{"compound": "MoNi9As2", "space_group": "P4/mmm", "method": "r2SCAN", "D(E) averaged from about 0.4 eV below to about 0.4 eV above E_F [states/eV per atom]": 0.989}
{"compound": "Ca2Hf2Ni11Pd", "space_group": "I4/mmm", "method": "BEEF-vdW", "D(E) averaged from about 0.4 eV below to about 0.4 eV above E_F [states/eV per atom]": 0.978, "spin polarization around the Fermi energy [%]": -23.64, "max. atomic spin moment m_s [Bohr magnetons]": 0.264}
{"compound": "BeAg2SnTe4", "space_group": "P1", "method": "r2SCAN-L", "D(E) averaged from about 0.4 eV below to about 0.4 eV above E_F [states/eV per atom]": 0.210}
{"compound": "MgCoNi3O8", "space_group": "R-3m", "method": "HSE06", "D(E) averaged from about 0.4 eV below to about 0.4 eV above E_F [states/eV per atom]": 0.359}
{"compound": "Cr3C2", "space_group": "Pnma", "system": "at 4.5 GPa", "method": "OFR2", "D(E) averaged from about 0.4 eV below to about 0.4 eV above E_F [states/eV per atom]": 0.680}
{"compound": "La2NiSn", "space_group": "Pnma", "method": "AM05", "D(E) averaged from about 0.4 eV below to about 0.4 eV above E_F [states/eV per atom]": 0.812}
{"compound": "Ba2Mg6Si2Ge", "space_group": "Cm", "method": "r2SCAN-L", "D(E) averaged from about 0.4 eV below to about 0.4 eV above E_F [states/eV per atom]": 0.374}
{"compound": "Ca3La6BC2Pb3", "space_group": "C2/m", "method": "r2SCAN", "D(E) averaged from about 0.4 eV below to about 0.4 eV above E_F [states/eV per atom]": 0.438}